Calculations on Si₃H₈ at Si-terminated MoSi₂(112) (tetragonal polymorph) precovered by 2.4 (CH₃)₃CN per nm² (1.65 nm² cell) with RPBE//rev-vdW-DF2 (remark: the same calculation in rev-vdW-DF2 missed its lab check on clean surfaces; the clean surface's cell may differ in width) yield a shift in adsorption energy vs. the clean surface (positive if weaker) of -0.01 eV.
Calculations on Y on Zr's site next to Y on Zr's site in HfZrO4 (space group Pc) (polar orthorhombic phase, Hf and Zr in alternate (001) planes, charge -1, spin 1/2, about C1 symmetry, nucleus: Y with 8 O at 2.15 to 3.05 Å, part of the defect, 2.4 Å from the atom with the most spin) with r2SCAN on HSE06 geometries (remark: this charge is never the stable one; the isotropic part lacks core polarization) yield a ⁸⁹Y Fermi contact coupling a_iso of 1.12 MHz and an Y-89 axial HFCC b (A∥ = a_iso + 2b) of -0.61 MHz.
Calculations on one excess Sn atom in orthorhombic ZrSi₂ (zirconium silicide) (space group Cmcm) (having taken the site of one Si, which it pushed off) with r²SCAN yield a Sn Bader charge of -0.30 e, a magnetic moment on the Sn atom of 0 μ_B, a trace of the relaxation volume tensor of 24.4 Å^3, a minimum Sn-Si distance of 2.65 Å and a minimum Sn-Zr distance of 2.88 Å.
Calculations on an In atom (bonded to 5 O; 2.61 Å from the defect) at interstitial H (charge +1; as a hydroxyl; nearest metals Zn at 2.3 Å, Ga at 2.5 Å, In at 2.6 Å, In at 3.4 Å and In at 3.4 Å) in a-In–Ga–Zn–O with cation ratio In:Ga:Zn = 4:1:1 with LAK on r2SCAN geometries (remark: such values missed their lab check, which had only other elements; a learned potential made the glass; includes a lasting rearrangement of the glass; the sign means little, as η is near 1) yield a C_Q(¹¹⁵In) of -314 MHz.
With HSE06, we obtain for Zn_Ga near the Al₂O₃/cation-terminated In₀.₅Ga₀.₅As(001) interface (3.4 Å into the In0.5Ga0.5As from interface 1, the upper cation-terminated (001) face of In0.5Ga0.5As against Al2O3) (remark: one site in one model; shallow levels aren't counted) a stable charge state across the In₀.₅Ga₀.₅As band gap of -1 e.
Calculations on Rh (fcc) sigma-3 (112)[11̄0] symmetric tilt grain boundary containing Ni (one solute atom per 0.71 nm²) with r²SCAN (remark: not checked against measurements) yield an E_seg^FS (substitutional site in bulk Rh → as-cleaved surface site, negative = bound) of -0.21 eV.
With HSE06, we obtain for Ga-site Mg neighboring Ga-site Zn in wurtzite GaN (space group P6₃mc) (charge 0, spin 1, about Cs symmetry, nucleus: Ga with 4 N at 1.92 to 1.95 Å, 1.92 Å from the atom with the most spin, mean of 2 alike) (remark: probably depends on the cell's size; the isotropic part lacks core polarization) a ⁶⁹Ga isotropic hyperfine coupling of -53.1 MHz and a ⁶⁹Ga anisotropic hyperfine parameter b (A∥ = a + 2b) of -0.43 MHz.
Calculations on an In atom (neighbours O at 2.08, 2.10, 2.16 and 2.20 Å; H at 1.88 Å; nearest metal In at 3.23 Å; 1.88 Å from the defect) at an O vacancy holding one H (charge +1; as H on metal; the missing O was bonded to 3 In; nearest metals In at 2.1 Å, In at 2.2 Å, In at 2.3 Å, In at 3.1 Å and In at 3.2 Å) in amorphous In2O3 with HSE06 ΔSCF on r2SCAN geometries (remark: not checked against measurements; a learned potential made the glass; without the cell's charged background, about 0.2 eV higher per unit of positive charge) yield a ΔBE(In 3d) relative to the In mean in the defect-free film of 0.08 eV.
Calculations on a free-standing 1.19 nm thick (0001) film of Co (space group P63/mmc) (6 atomic layers, with 9.6 O atoms/nm² adsorbed in an ordered layer on the top face, 300 K, current along [1-100]) with PBEsol (remark: not checked against measurements) yield a ballistic conductance per width G/W at -0.2 eV relative to the Fermi level of 14.0 G₀/nm, a ballistic conductance per width G/W at -0.1 eV relative to the Fermi level of 14.6 G₀/nm, a ballistic conductance per width G/W at +0.1 eV relative to the Fermi level of 15.9 G₀/nm and a ballistic conductance per width G/W at +0.2 eV relative to the Fermi level of 16.1 G₀/nm.
With r²SCAN, we obtain for Cl substituting for Co at the coincidence interface of B20 CoSi(001) with TiN(001) (one solute atom per 0.77 nm², matched at 4:9 surface cells, rotated by 0°, TiN strained by -2.4% and -2.4%) (remark: this method missed its lab check; an idealized interface, with no sites tried inside the TiN; r2SCAN probably overstates its magnetism; the host has moments that may be an artifact; the interface was relaxed in a higher electronic state) a change in Griffith work of interfacial separation per solute atom (Rice-Wang, negative if embrittling), solute on the CoSi fracture surface of -3.63 eV and a change in interfacial work of separation ΔW_sep per area, solute on the CoSi side after fracture of -0.76 J/m².
Calculations on an O atom (bonded to 2 In, 1 Ga and 1 Zn at 1.88 to 2.27 Å) in a-In–Ga–Zn–O with cation ratio In:Ga:Zn = 1:4:1 (defect-free, quenched sample 7) with r2SCAN with semicore states (remark: such values missed their lab check; a learned potential made the glass) yield a ¹⁷O QCC (C_Q) of 2.43 MHz.
With HISS, we obtain for Au on Ti's site in rutile TiO2 (space group P42/mnm) (net spin 1 μB at charge -2 and 0 μB at charge -3, in a metastable form at charge -2) (remark: depends on the cell's size; a lower state was found; such barriers missed their lab check, and real ones can be far lower) an Eb,n (classical, CC diagram, q = -2 before capture) of 0.00 eV and a Marcus barrier height for electron trapping at the defect with charge -2 of 0.00 eV.
With r²SCAN, we obtain for Cd-site Na in the core of the 30° Cd-core Shockley partial in cubic CdTe (cadmium telluride) (space group F4̄3m) (Burgers vector 1/6⟨112⟩, line along ⟨110⟩, glide plane (111), core structure: glide set, unreconstructed, one defect per 18.5 Å of line) a distance between Na and its closest neighboring atom at the core, charge -1 of 2.99 Å, a Löwdin Q(Na), core site, charge state -1 of 0.60 e, a distance r from the core center, most stable site, charge state -1 of 0.4 Å and an excess Voronoi volume of its most stable site in the clean dislocation core, for charge state -1 of 15.4 %.
Calculations on Hf-site Si neighboring Hf-site Y in polar orthorhombic HfO₂ (space group Pca2₁) (charge 0, spin 1/2, about C1 symmetry, nucleus: O with 2 Hf at 1.99 to 2.05 Å and 1 O at 2.19 Å, with the most spin) with r2SCAN on HSE06 geometries (remark: a lower, rearranged state exists; the electron may be partly the host's own) yield a ¹⁷O nuclear quadrupole coupling e²Qq/h of -9.34 MHz and a Voronoi atomic spin population ρ of 0.564 electrons.
With RPBE//r2SCAN+rVV10, we obtain for the reaction Ga(OCH3)* + 2 F* → GaF2(OCH3)(g) at the added Ga atom (originally bonded to 6 F) on GaF₃(011̄2) plus one GaF₃ unit (2.01 nm² cell) (remark: not checked against measurements; a state may be metastable) a ΔE_des of the etch product of 1.25 eV.
Calculations on CH₃O adsorbed on PF₃-precovered Ir(111) with 2.9 PF₃ per nm² (1.03 nm² cell) with optB88-vdW//rev-vdW-DF2 (remark: the same calculation in rev-vdW-DF2 missed its lab check on clean surfaces) yield a ΔEf (vs. CH₄(g), H₂O(g), H₂(g)) of 1.01 eV and a shift in adsorption energy vs. the clean surface (positive if weaker) of -0.06 eV.
Calculations on the gas-phase oxidative addition of HF to Rh(CH₂CHCH₂)(CO)₂ to form RhH(CH₂CHCH₂)F(CO)₂ with r2SCAN-D4//ωB97X-D3(BJ) (remark: the same calculation in ωB97M-V missed its lab check on transition metals' reaction enthalpies; the path may end in a higher isomer of the product) yield an enthalpy change of the reaction at 298 K of 30.4 kJ/mol.
Calculations on Ag on Zn's site next to Ga on Zn's site in wurtzite ZnO (space group P63mc) (charge 0, atom: Ag with 4 O at 2.24 to 2.37 Å, part of the defect) with PBEsol ΔSCF on r2SCAN geometries (remark: such values missed their lab check, which had only other elements) yield a ΔEB(Ag 3d) relative to Ag_Zn (q = -1) of 0.48 eV.
With r²SCAN, we obtain for La-site Sb in A-type La₂O₃ (net spin 1 μB at charge +1 and 0 μB at charge 0) (remark: one charge is never the lowest (negative U); the host also self-traps holes; such energies were too low in their lab check) a vertical emission energy for recombination of a valence band hole with the defect in charge state 0 of 0.23 eV and a vertical optical ionization energy, hole to the valence band, initial charge state +1 of 2.26 eV.
Calculations on the ligand transfer F* + Al(CH3)3 → CH3* + AlF(CH3)2, which hands CH3 to a top Hf atom (originally bonded to 6 F; already with 1 CH3 in place of as many F) on HfF₄(100) facet (1.52 nm² cell) with HSE06-D3(BJ)//r2SCAN+rVV10 (remark: r2SCAN+rVV10 missed its lab check on barriers; a higher saddle may lie on the way; a lower path may exist; the saddle may be that of another motion) yield a reaction barrier with respect to the adsorbed reactant of 0.56 eV, a transition state energy with respect to the separated reactants of -0.54 eV and an activation energy of the reverse reaction, measured from the adsorbed products of 0.71 eV.
Calculations on incoming B atom adsorbed on Mo(321) with 16.2 B per nm² already on the surface (1.11 nm² cell) with optB88-vdW//rev-vdW-DF2 (remark: the same calculation in rev-vdW-DF2 missed its lab check on clean surfaces; the search may have missed a lower arrangement of the layer) yield a formation energy with BH₃(g) and H₂(g) as reference states of -0.98 eV and a shift in adsorption energy vs. the clean surface (positive if weaker) of 0.19 eV.
With HSE06 on r2SCAN+rVV10 geometries, we obtain for the antipolar Pbca phase of ZrO₂ with uncompensated oxygen vacancies at 3.12% of the oxygen sites (clamped to the polar phase's (111) plane at -2% biaxial strain, in its own lowest orientation, Zr32O62 cell) (remark: not checked against measurements) a calculated energy band gap (counting any defect levels) of 1.93 eV.
Calculations on an O atom (bonded to 4 In; 3.67 Å from the defect) at interstitial H (charge -1; as a hydroxyl; nearest metals In at 2.4 Å, In at 2.7 Å, In at 2.7 Å, In at 3.3 Å and In at 3.4 Å) in amorphous In-Zn mixed oxide with a molar In-to-Zn ratio of 2:1 with LAK on r2SCAN geometries (remark: such values missed their lab check; a learned potential made the glass; it may ionize in a larger cell; metals trap two of the electrons, and in HSE06 such forms are almost never as stable as charge +1) yield a ¹⁷O QCC (C_Q) of -1.80 MHz.
With G0W0@ωB97X-D3(BJ)//ωB97X-D3(BJ), we obtain for gaseous nHexNH2 (name: hexylamine) a binding energy of occupied level 1, counted from the highest, with levels of like energy grouped of 9.6 eV, a binding energy of occupied level 2, counted from the highest, with levels of like energy grouped of 11.3 eV, a binding energy of occupied level 3, counted from the highest, with levels of like energy grouped of 11.8 eV, a binding energy of occupied level 4, counted from the highest, with levels of like energy grouped of 11.9 eV, a binding energy of occupied level 5, counted from the highest, with levels of like energy grouped of 12.4 eV and a binding energy of occupied level 6, counted from the highest, with levels of like energy grouped of 12.9 eV.